Q: What does r2SCAN meta-GGA give for Sr replacing Zr (Sr(Zr)) in TiZrPb2O6 (space group R3m, #160) (remark: this charge state isn't settled)?
A: The distance from the Sr atom to its nearest neighbour, O (charge +2) is 2.27 Å, the displacement of the Sr atom from the lattice site (charge +2) is 0.33 Å, the distance from the Sr atom to its nearest neighbour, O (charge -2) is 2.29 Å and the displacement of the Sr atom from the lattice site (charge -2) is 0.06 Å.